DFT results

formula, case, functional, remark, quadrupole coupling C_Q of ¹⁷O [MHz]
InGaZnO₄ quenched into the amorphous state at 3 K ps⁻¹, "O atom (bonded to 1 In, 2 Ga and 1 Zn; 3.76 Å from the defect) at an O vacancy holding one H (charge -1; as H on metal; the missing O was bonded to 3 Ga; nearest metals Ga at 1.9 Å, Ga at 2.4 Å, Ga at 2.5 Å, Ga at 2.7 Å and Zn at 3.4 Å)", LAK on r2SCAN geometries, "such values missed their lab check; a learned potential made the glass; it may ionize in a larger cell; metals trap two of the electrons, and in HSE06 such forms are almost never as stable as charge +1", -2.88